formula; space group; system; theory; remark; result
CsPO₂F₂; Pnma; valence-band holes; HSE06+SOC; The holes are so heavy that they may hop rather than move in bands, which the calculation assumes; "Seebeck coefficient at 300 K (doping 1e+18 per cm³) 797 μV/K; Seebeck coefficient at 300 K (doping 1e+19 per cm³) 598 μV/K; Seebeck coefficient at 300 K (doping 1e+20 per cm³) 400 μV/K; Seebeck coefficient at 300 K (doping 1e+21 per cm³) 199 μV/K"
SrMgS₂O₈; R3̄; T/K = 300; r2SCAN; -; "frequency below which heat is carried in 100 nm grains (50%) 88 cm-1; frequency below which heat is carried in 100 nm grains (90%) 235 cm-1"
Ag₂BaSiTeSe₃; Cm; -; r2SCAN+rVV10; has imaginary modes; "most imaginary phonon frequency -11 cm-1; highest phonon frequency 428 cm-1; highest longitudinal phonon frequency at gamma 428 cm-1"
Sr₂As₆O₁₁; P1; -; r2SCAN; signs depend on the cell's orientation; "piezoelectric stress coefficient (e11) -0.20 C/m²; piezoelectric stress coefficient (e12) -0.11 C/m²; piezoelectric stress coefficient (e13) -0.21 C/m²; piezoelectric stress coefficient (e14) -0.04 C/m²; piezoelectric stress coefficient (e15) -0.01 C/m²; piezoelectric stress coefficient (e16) 0.12 C/m²"
SnZnP₁₄; Pnma; valence-band holes; HSE06; -; "highest power factor over relaxation time (300 K) 10 ×10¹⁰ W/(m K² s); highest power factor over relaxation time (600 K) 16 ×10¹⁰ W/(m K² s); highest power factor over relaxation time (900 K) 19 ×10¹⁰ W/(m K² s)"
MoV₂O₈; Cm; -; r2SCAN+rVV10; -; "nearest neighbours (V–O) 1.58 Å; nearest neighbours (Mo–O) 1.69 Å"
UNa₂F₆; Immm; -; r2SCAN+U; -; "rms displacement at 298 K (F, a) 0.133 Å; rms displacement at 298 K (F, b) 0.120 Å; rms displacement at 298 K (F, c) 0.132 Å"
BaGe₆N₈; Imm2; -; r2SCAN; -; "largest Pockels coefficient 1.64 pm/V; largest n3r 19.9 pm/V; largest n3r over the permittivity along the field 1.51 pm/V"
SiTe; Cm; -; r2SCAN and r2SCAN+rVV10; -; "refractive indices for light polarised (along b) 2.733; refractive indices for light polarised (at θ = 42° from z and φ = 0° from x) 3.321; refractive indices for light polarised (at θ = 48° from z and φ = 180° from x) 3.525"
Ti₂NiO₅; Cmcm; T/K = 300; r2SCAN+U; -; "cubic forces at classical thermal displacements percent of harmonic 14; four phonon percent of heat carrying phonons scattering 7; tunnelling percent of conductivity 8"
La3AsO3; C2/m; at 600 K; r2SCAN; -; "median speed (heat carriers along the best direction) 1.7 km/s; median lifetime (heat carriers along the best direction) 2.5 ps"
NdAl3(BO3)4; R32; -; r2SCAN; signs depend on the cell's orientation; "Pockels coefficient (r11) 1.45 pm/V; Pockels coefficient (r41) 0.09 pm/V"